First-principles data

Ni2GeO4 (space group Fd-3m), external pressure of 7.5 GPa
functional: r2SCAN meta-GGA
net magnetic moment μ: 0.6 μB per atom